Computed values

Compound, Space group, Functional, Ratio of absorption cross-section to particle volume for a small sphere suspended in water at wavelengths of 400 to 700 nm [μm²/μm³], Ratio of absorption cross-section to particle volume for a small sphere suspended in water at wavelengths of 700 to 1350 nm [μm²/μm³]
intermetallic YCu3Al2, No. 191, r2SCAN meta-GGA, 21, 6.7
ScHf3Al8, R3m, r2SCAN meta-GGA, 11, 3.2